Computed values

When Sc at the Al position paired with the N vacancy in wurtzite AlN (charge +2, spin 1/2, about Cs symmetry, nucleus: N with 4 Al at 1.84 to 1.92 Å, 3.65 Å from the atom with the most spin, mean of 2 alike) is calculated with r2SCAN on HSE06 geometries, the quadrupole coupling eQVzz/h of ¹⁴N is 0.50 MHz and the net spin on the atom (in its Voronoi cell) is 0.041 electrons.